Computed values

Within r2SCAN on r2SCAN+rVV10 geometries, the reaction Si-C + HBr → Si-Br + H-C of one molecule with one Si-C bond in hydrogenated amorphous silicon carbide (a-SiC:H, 42 at.% H, Si₄₀C₄₄H₆₀ cell) (one representative site: d(Si–C) = 1.92 Å, attacked Si neighbors 4 C, leaving C neighbors 2 H + 2 Si, ∠Si–C–X = 103°, 109°, 120° from this bond) (remark: the same calculation in r2SCAN+rVV10 missed its lab check on reaction energies; the glass is a bond-switching model) is found to have a reaction energy (from the free gas and the empty glass, negative if favourable) of 2.62 eV.
Within DFT-r2SCAN, Os solute in RuTi [Pm3̄m] (rich limits from the elemental reference phases or the onset of spontaneous vacancy formation, neglecting secondary compound phases) (remark: this method missed its lab check; may not be converged with the cell's size; this route is in doubt) is found to have an equilibrium activation energy of diffusion by Ti vacancies, from its most stable site (Ru-rich) of 6.14 eV and an equilibrium activation energy of diffusion by Ti vacancies, from its most stable site (Ti-rich) of 11.23 eV.
An O atom (bonded to 3 In and 1 Zn; 3.96 Å from the defect) at an O vacancy (charge +2; the missing O was bonded to 2 In, 1 Ga and 1 Zn; nearest metals In at 2.1 Å, Zn at 2.3 Å, Ga at 2.5 Å, In at 2.7 Å and In at 3.4 Å) in amorphous In-Ga-Zn-O (In:Ga:Zn = 4:2:3) was studied in HSE06 on r2SCAN geometries (remark: such values missed their lab check; a learned potential made the glass), where its quadrupole coupling C_Q of ¹⁷O equals -3.40 MHz.
an Rh atom dissolved interstitially in amorphous GeO₂ (net charge +2, Fermi energy at midgap, cell average over ground-state sites) was studied in DD-PBE0 on r2SCAN geometries (remark: not checked against measurements; a learned potential made the glass), where its solution energy (against a free Rh atom) equals -3.30 eV.
Within rev-vdW-DF2//r2SCAN+rVV10, the etch step *NH2 + *NH → *N + NH3(g) (NH3 forming from NH2 and a neighbouring NH; once the site has reacted with 3 HBr) on (101̄0) face of AlN with no preadsorbed species (cell area 0.93 nm²) (remark: not checked against measurements; the initial surface may have a lower form) is found to have an activation barrier of 2.94 eV and a reverse barrier (from the adsorbed products) of 0.26 eV.
Within r2SCAN+rVV10//rev-vdW-DF2, the splitting of surface-bound SiH₂Cl₂ into adsorbed SiHCl₂ and one hydrogen adatom on the silicon-terminated (110) face of Mo₃Si precovered with 14.8 fluorine atoms per square nanometer (supercell area of 1.35 nm²) (remark: the same calculation in rev-vdW-DF2 missed its lab check on clean surfaces' barriers; the surface itself rearranges; the layer rearranges into a lower form than its reference; it may split as it lands; the layer has a lower arrangement that the search missed; counts from the reactant's rearranged layer; may include a further rebuilding of the surface) is found to have an activation barrier from the adsorbed reactant of 1.34 eV.
Within r2SCAN on HSE06 geometries, chlorine replacing oxygen neighboring zinc replacing aluminum in sapphire (aluminum(III) oxide) (charge +1, spin 1/2, about C1 symmetry, nucleus: O with 3 Al at 1.82 to 1.92 Å, 2.68 Å from the atom with the most spin) is found to have a quadrupole coupling eQVzz/h of ¹⁷O of 3.05 MHz and a net spin on the atom (in its Voronoi cell) of 0.033 electrons.
the reaction Ta(CH3O)4(NH2)* → Ta(CH3O)4* + NH2* on N-terminated ε-TaN(10-11) was studied in harmonic transition-state theory on rev-vdW-DF2 (remark: this method missed its lab check on barriers), where its log10 of the backward rate constant in s⁻¹ (300 °C, per site at unit coverages) equals -3.3.
B on N's site next to B on N's site in h-BN [P63/mmc] (at the measured lattice, charge -2, atom: B with 4 B at 1.58 to 1.90 Å, part of the defect) was studied in PBEsol ΔSCF on r2SCAN geometries (remark: such values missed their lab check, which had only other elements), where its core-level B 1s binding-energy shift (relative to the perfect crystal) equals -6.44 eV.
Within r2SCAN + T-matrix and Boltzmann transport, interstitial H in rutile GeO2 [P42/mnm] (charge +1, no free-carrier scattering, 1e20 defects/cm³, averaged over directions) (remark: this method missed its lab check on dopants that give free carriers; the defect's scattering is probably a little low) is found to have a lattice thermal conductivity at 200 K of 83.0 W/(m K), a lattice thermal conductivity at 400 K of 34.8 W/(m K) and a lattice thermal conductivity at 600 K of 22.1 W/(m K).
Within r2SCAN ΔSCF on HSE06 geometries, an O atom (bonded to 1 Al at 1.86 Å and 2 Ge at 1.91 to 1.93 Å; 4.2 Å from the defect's centre; 0.6 Å into the amorphous Al2O3 from the interface) at a Ge dangling bond (backed by three Ge) with N in place of the Ge (charge -2; 1.2 Å into the Ge from the interface) in a stack of Al₂O₃ film on the Ge(001) substrate (remark: atoms' shifts narrowly missed their lab check; one small model of the interface) is found to have a core-level O 1s binding-energy shift (relative to the same atom without the defect) of -0.39 eV.
Within RPBE on rescaled rev-vdW-DF2 geometries, a single Sb_Ti substitution 0.2 Å below the (100) surface of TiN (Sb moves off-site on relaxation) (remark: the same calculation in rev-vdW-DF2 missed its lab check on pure metals) is found to have a substitution energy (Sb taken from gaseous SbH3 minus 3/2 H2, Ti returned to solid Ti) of 3.18 eV and a segregation energy (from the like site 4.2 Å deep, negative if this site is favored) of -3.62 eV.